Computed values

Zr8C3N5 (Cm), B substituting for C (site 2 of 3), 1 in 9 / PW91 / DOS near EF (about ±0.4 eV) 0.279 states/eV per atom